| Formula | Case | Functional | Remark | Result |
|---|---|---|---|---|
| O_Se point defect in suspended monolayer 1T-HfSe<sub>2</sub> | - | r2SCAN+rVV10 | - | most stable charge with Fermi level in mid gap 0.00 e |
| O interstitial in low-density amorphous InGaZnO<sub>4</sub> (4.75 g/cm³) | site relaxing to an O–O peroxide dimer in the 0 charge state, with two Ga neighbors at 1.90 and 1.95 Å on one end, Zn at 2.07 Å and In at 2.33 Å on the other | HSE06 (relaxed in HSE06) | a learned potential made the glass; not checked against measurements, and a related check on crystals missed; the RPA puts such levels lower in energy; one site in one model | transition level below conduction band (0/-2) 1.10 eV |